First-principles data

Q: What does HSE06 give for interstitial Ti in monoclinic HfO2 [P21/c] (remark: a lower state may be missing; less sure for a partly filled d or f shell; the host's gap may be too narrow; this method missed its lab check)?
A: The (4+/3+) CTL above the VBM is 2.18 eV, the (4+/3+) CTL below the CBM is 3.51 eV, the (3+/2+) CTL above the VBM is 3.25 eV, the (3+/2+) CTL below the CBM is 2.43 eV, the (2+/+) CTL above the VBM is 4.11 eV and the (2+/+) CTL below the CBM is 1.57 eV.

Task: estimate the r²SCAN with HSE06 band edges result for a Mo_Ga center in CuAu-ordered Ga0.5Al0.5As [P-4m2] (alloy with an ordered atomic arrangement) (remark: less sure for a partly filled d or f shell).
Answer: (+/0) CTL above the VBM 1.07 eV, (+/0) CTL below the CBM 0.78 eV, (0/-) CTL above the VBM 1.64 eV and (0/-) CTL below the CBM 0.21 eV

Q: What does HSE06 give for Ge replacing one Se atom in isolated 1L puckered GeSe (remark: depends on the cell's size; an unsure charge correction; such values missed their lab check)?
A: The (2+/+) CTL above the VBM is -0.57 eV, the (2+/+) CTL below the CBM is 2.47 eV and the (+2/+1) charge transition level relative to the vacuum level is -5.68 eV.

Task: estimate the G0W0@r²SCAN + r²SCAN relaxation energies result for a Pd_Si center in Si2ON2 [Cmc2_1] (remark: less sure for a partly filled d or f shell; the host's gap may be too narrow; not converged with the cell's size; not checked against measurements).
Answer: (0/-) CTL above the VBM 2.38 eV and (-/2-) CTL above the VBM 4.38 eV

Q: What does DD-RSH-CAM give for a B_i center in YAG (Y3Al5O12) [Ia-3d] (remark: a lower state may be missing; a charge may not be stable; the host's gap may be too wide; this method missed its lab check)?
A: The (+/0) CTL above the VBM is 6.74 eV, the (+/0) CTL below the CBM is 1.35 eV, the (0/-) CTL above the VBM is 6.95 eV and the (0/-) CTL below the CBM is 1.14 eV.

Task: estimate the DD-RSH-CAM result for a C_i center in C-type Y2O3 (remark: a lower state may be missing; the host's gap may be too wide; this method missed its lab check).
Answer: (4+/2+) CTL above the VBM 3.70 eV, (4+/2+) CTL below the CBM 3.38 eV, (-/2-) CTL above the VBM 5.92 eV and (-/2-) CTL below the CBM 1.16 eV

Task: estimate the DD-RSH-CAM result for Hf on Sc's site in ScAl7N8 [Cm] (an ordered alloy) (remark: spin-orbit coupling matters here, and is left out; less sure for a partly filled d or f shell; a lower state may be missing; a charge may not be stable; this method missed its lab check).
Answer: (0/-) CTL above the VBM 5.99 eV and (0/-) CTL below the CBM 0.03 eV

Q: What does DD-r²SCAN give for a Nb_Ga center in GaN (μ_tot(q = +2) = 0 μB, μ_tot(q = +1) = 1 μB)?
A: The (2+/+) CTL above the VBM is 2.54 eV and the (2+/+) CTL below the CBM is 1.15 eV.

Q: What does HISS give for a Bi_Si center in β-Si3N4 (M_tot = 1 μ_B at q = 0, M_tot = 0 μ_B at q = -1, metastable state at q = -1) (remark: one charge is never the lowest (negative U); this method missed its lab check)?
A: The (0/-) CTL above the VBM is 3.33 eV and the (0/-) CTL below the CBM is 3.30 eV.

Q: What does r2SCAN give for a Mn_Ga center in beta-Ga2O3 [C2/m] (charge-state-specific ground-state geometry) (remark: not checked against measurements)?
A: The (+/0) CTL above the VBM is 1.87 eV, the pressure coefficient of ε(+1/0) − EV is 26 meV/GPa and the pressure derivative of the (+1/0) level depth below the conduction-band minimum is 19 meV/GPa.

Task: estimate the DD-r²SCAN result for interstitial N in α-quartz SiO2 [P3221] (in its lowest form at each charge) (remark: not checked against measurements).
Answer: (+/0) CTL above the VBM 3.78 eV, pressure coefficient of ε(+1/0) − EV 21 meV/GPa and pressure derivative of the (+1/0) level depth below the conduction-band minimum 108 meV/GPa

Q: What does DD-RSH-CAM + a hydrogenic model with r²SCAN's band mass give for Cl on C's site in 3C-SiC [F-43m]?
A: The (+/0) CTL above the VBM is 2.40 eV and the (+/0) CTL below the CBM is 0.04 eV.